orthorhombic La₂Zn₆SiGe (#38); HSE06; transverse elastic wave velocity in the polycrystal 3.018 km s⁻¹; θD from elastic constants 368.9 K
orthorhombic AgAl₃AsPTe₂ (#24); PET-OMat-S (machine-learned potential); transverse elastic wave velocity in the polycrystal 1.815 km s⁻¹; θD from elastic constants 204.8 K
monoclinic Cd₄Zn₂SeS₃Te₂ (#8); MACE-MPA-0 (machine-learned potential); transverse elastic wave velocity in the polycrystal 1.675 km s⁻¹; θD from elastic constants 184.1 K
monoclinic InGaAl₈As₄Sb₆ (#6); PET-MAD-S 1.6 (machine-learned potential); transverse elastic wave velocity in the polycrystal 2.628 km s⁻¹; θD from elastic constants 289.4 K
TaTiPtAl3 (P63mc); PET-OMat-S (machine-learned potential); transverse elastic wave velocity in the polycrystal 3.107 km s⁻¹; θD from elastic constants 411.1 K
triclinic Fe₂Pd₂NiPt₅ (#1); EAM (force field); transverse elastic wave velocity in the polycrystal 1.941 km s⁻¹; θD from elastic constants 273.6 K
Cs2ThH2S4 (P-1); PBEsol; transverse elastic wave velocity in the polycrystal 1.550 km s⁻¹; θD from elastic constants 170.6 K
monoclinic K₂AgAuSeS (#8); PBEsol; transverse elastic wave velocity in the polycrystal 1.820 km s⁻¹; θD from elastic constants 205.4 K
tetragonal Ti₅MoN₆ (#139); MACE-MPA-0 (machine-learned potential); transverse elastic wave velocity in the polycrystal 4.849 km s⁻¹; θD from elastic constants 707.4 K
Nb12Bi3Sb (Fm-3); PET-MAD-S 1.6 (machine-learned potential); transverse elastic wave velocity in the polycrystal 2.783 km s⁻¹; θD from elastic constants 345.5 K
orthorhombic In₃GaP₂Sb₂ (#38); PBEsol; transverse elastic wave velocity in the polycrystal 2.253 km s⁻¹; θD from elastic constants 245.4 K
tetragonal CoNiAu₂Sn₈ (#139); MACE-MPA-0 (machine-learned potential); transverse elastic wave velocity in the polycrystal 1.500 km s⁻¹; θD from elastic constants 176.3 K
Li3Ta2NbCo3Al3 (Imm2); PET-OMat-S+D3(BJ) (machine-learned potential); transverse elastic wave velocity in the polycrystal 3.589 km s⁻¹; θD from elastic constants 507.7 K
Fe2Co3Ga (P-3m1); PBEsol; transverse elastic wave velocity in the polycrystal 3.408 km s⁻¹; θD from elastic constants 506.9 K
Sr2PoS (P4/mmm); PBEsol; transverse elastic wave velocity in the polycrystal 2.162 km s⁻¹; θD from elastic constants 222.6 K
orthorhombic TiNb₂Ni₃Cu₃Al₃ (#44); MACE-MPA-0 (machine-learned potential); transverse elastic wave velocity in the polycrystal 2.832 km s⁻¹; θD from elastic constants 397.2 K